Calculated properties

Q: What does DFT-r2SCAN give for VNi₃Ir (space group Cm, #8)?
A: The ⟨V_Bader⟩(V) is 8.9 Å³, the ⟨V_Bader⟩(Ni) is 10.9 Å³ and the ⟨V_Bader⟩(Ir) is 17.1 Å³.

Q: What does DFT-r2SCAN give for ZrFePd6 (space group P4/mmm)?
A: The ⟨V_Bader⟩(Zr) is 12.3 Å³, the ⟨V_Bader⟩(Fe) is 11.2 Å³ and the ⟨V_Bader⟩(Pd) is 16.4 Å³.

Task: estimate the DFT-r2SCAN result for Li2Ba6Pb3(P4O13)2(P2O7)2 (space group P-1).
Answer: ⟨V_Bader⟩(Li) 3.3 Å³, ⟨V_Bader⟩(Ba) 24.1 Å³, ⟨V_Bader⟩(Pb) 22.7 Å³, ⟨V_Bader⟩(P) 2.9 Å³ and ⟨V_Bader⟩(O) 16.3 Å³

Q: What does DFT-r2SCAN give for Ni₂RhPd (space group I4/mmm, #139)?
A: The ⟨V_Bader⟩(Ni) is 10.6 Å³, the ⟨V_Bader⟩(Rh) is 14.8 Å³ and the ⟨V_Bader⟩(Pd) is 14.6 Å³.

Task: estimate the DFT-r2SCAN result for CeBeSc2N4 (space group Cmcm).
Answer: ⟨V_Bader⟩(Ce) 15.8 Å³, ⟨V_Bader⟩(Be) 1.6 Å³, ⟨V_Bader⟩(Sc) 8.5 Å³ and ⟨V_Bader⟩(N) 13.9 Å³

Q: What does DFT-r2SCAN give for Cs₂NaIrH₆ (space group P3̄m1, #164)?
A: The ⟨V_Bader⟩(Cs) is 42.0 Å³, the ⟨V_Bader⟩(Na) is 10.6 Å³, the ⟨V_Bader⟩(Ir) is 20.5 Å³ and the ⟨V_Bader⟩(H) is 12.2 Å³.

Task: estimate the r²SCAN+rVV10 result for C5H4CuNS (space group C2/c).
Answer: ⟨V_Bader⟩(N) 13.6 Å³, ⟨V_Bader⟩(H) 6.0 Å³, ⟨V_Bader⟩(Cu) 14.2 Å³, ⟨V_Bader⟩(C) 10.8 Å³ and ⟨V_Bader⟩(S) 22.4 Å³

Task: estimate the r²SCAN+rVV10 result for Fr₅TlCl₆ (space group C2/m, #12).
Answer: ⟨V_Bader⟩(Fr) 44.6 Å³, ⟨V_Bader⟩(Tl) 35.0 Å³ and ⟨V_Bader⟩(Cl) 38.3 Å³

Q: What does DFT-r2SCAN give for Hg₂Mo₅O₁₆ (space group P2/c, #13)?
A: The ⟨V_Bader⟩(Hg) is 25.8 Å³, the ⟨V_Bader⟩(Mo) is 9.4 Å³ and the ⟨V_Bader⟩(O) is 14.7 Å³.

Q: What does DFT-r2SCAN give for Mg₂RhPt (space group P4/mmm, #123)?
A: The ⟨V_Bader⟩(Mg) is 5.1 Å³, the ⟨V_Bader⟩(Rh) is 24.1 Å³ and the ⟨V_Bader⟩(Pt) is 25.8 Å³.

Task: estimate the DFT-r2SCAN result for La2TiS5 (space group Pnma).
Answer: ⟨V_Bader⟩(La) 19.7 Å³, ⟨V_Bader⟩(Ti) 9.4 Å³ and ⟨V_Bader⟩(S) 24.1 Å³

Task: estimate the DFT-r2SCAN result for V2MoPt (space group P4/mmm).
Answer: ⟨V_Bader⟩(V) 10.1 Å³, ⟨V_Bader⟩(Mo) 16.9 Å³ and ⟨V_Bader⟩(Pt) 20.5 Å³

Q: What does r²SCAN+rVV10 give for YMgBi2 (space group P4/nmm)?
A: The ⟨V_Bader⟩(Y) is 18.9 Å³, the ⟨V_Bader⟩(Mg) is 8.1 Å³ and the ⟨V_Bader⟩(Bi) is 41.8 Å³.

Task: estimate the DFT-r2SCAN result for Ac6BiO12 (space group R-3).
Answer: ⟨V_Bader⟩(Bi) 13.7 Å³, ⟨V_Bader⟩(Ac) 22.4 Å³ and ⟨V_Bader⟩(O) 16.5 Å³

Q: What does r²SCAN+rVV10 give for C₂₄H₂₀Mn₃N₁₀O₁₀ (space group P1̄, #2)?
A: The ⟨V_Bader⟩(Mn) is 9.9 Å³, the ⟨V_Bader⟩(C) is 9.5 Å³, the ⟨V_Bader⟩(O) is 15.5 Å³, the ⟨V_Bader⟩(N) is 14.0 Å³ and the ⟨V_Bader⟩(H) is 5.2 Å³.

Q: What does DFT-r2SCAN give for CN (space group Pnnm)?
A: The ⟨V_Bader⟩(C) is 3.8 Å³ and the ⟨V_Bader⟩(N) is 8.5 Å³.